1. InSbSe3 (space group R3m): r2SCAN+D3(BJ) electron effective mass 0.19 mₑ